Computed values

| Crystal | Symmetry | System | Method | Substitution energy [eV] |
|---|---|---|---|---|
| MgSc4CdAl2 | R-3m | In substituting for Mg, 1 in 4 | LDA | -0.81 |